First-principles data

Q: What does LDA give for anatase TiO2 with 2 Sb for Ti and 2 N for O in 8 formula units (lowest arrangement found, stress-free, space group Pmm2, the ideal anatase cell's axes a ≤ b) (remark: the same calculation in PBEsol on the r2SCAN+rVV10 structure missed its lab check)?
A: The clamped-ion permittivity ε∞,a is 6.84, the ε∞ (E ∥ b) is 6.11 and the ε∞ along c is 6.42.

Q: What does LDA give for Sr2TiO4 in the Ruddlesden-Popper structure (film orientation: (001), biaxial strain: 0%, space group: I4/mmm, axes: ideal Ruddlesden-Popper cell with a ≤ b) (remark: the same calculation in PBEsol on the r2SCAN+rVV10 structure missed its lab check)?
A: The clamped-ion permittivity ε∞,a is 5.14, the ε∞ (E ∥ b) is 5.14 and the ε∞ along c is 4.85.

Q: What does LDA give for a rock-salt MgO supercell with 3 of its 16 Mg atoms replaced by Be (space group P1, single quasi-random configuration, relaxed stress-free cell, referred to pseudocubic axes a ≤ b ≤ c) (remark: the same calculation in PBEsol on the r2SCAN+rVV10 structure missed its lab check)?
A: The clamped-ion permittivity ε∞,a is 3.16, the ε∞ (E ∥ b) is 3.18 and the ε∞ along c is 3.13.

Q: What does PBEsol give for perovskite SrTiO3 with 2 N for O and 1 O vacancy in 8 formula units (lowest arrangement found, stress-free, space group P1, pseudocubic axes a ≤ b ≤ c) (remark: the same calculation in PBEsol on the r2SCAN+rVV10 structure missed its lab check)?
A: The clamped-ion permittivity ε∞,a is 6.21, the ε∞ (E ∥ b) is 6.26 and the ε∞ along c is 6.42.

Task: estimate the PBEsol result for rutile-phase TiO2 containing 1 Be in place of Ti and 1 vacant O site per 8 formula units (lowest-energy configuration found, relaxed to zero stress, space group P1, parent rutile axes with a ≤ b) (remark: the same calculation in PBEsol on the r2SCAN+rVV10 structure missed its lab check).
Answer: clamped-ion permittivity ε∞,a 5.86, ε∞ (E ∥ b) 5.85 and ε∞ along c 6.69

Task: estimate the PBEsol on r²SCAN+rVV10 geometries result for rock-salt MgO with 1 Be for Mg in 16 formula units ((111) film at +2% biaxial strain, space group Cm, pseudocubic axes a ≤ b ≤ c) (remark: this method missed its lab check).
Answer: clamped-ion permittivity ε∞,a 3.21, ε∞ (E ∥ b) 3.21 and ε∞ along c 3.21

Q: What does LDA give for anatase TiO2 with 2 In for Ti and 2 interstitial Li in 8 formula units (lowest arrangement found, stress-free, space group P1, the ideal anatase cell's axes a ≤ b) (remark: the same calculation in PBEsol on the r2SCAN+rVV10 structure missed its lab check)?
A: The clamped-ion permittivity ε∞,a is 5.61, the ε∞ (E ∥ b) is 5.56 and the ε∞ along c is 5.32.

Task: estimate the LDA result for Sr3Ti2O7 in the Ruddlesden-Popper structure ((001) film clamped to the lattice of LaNiO3, space group Ccce, the ideal Ruddlesden-Popper cell's axes a ≤ b) (remark: the same calculation in PBEsol on the r2SCAN+rVV10 structure missed its lab check).
Answer: clamped-ion permittivity ε∞,a 5.62, ε∞ (E ∥ b) 5.62 and ε∞ along c 5.23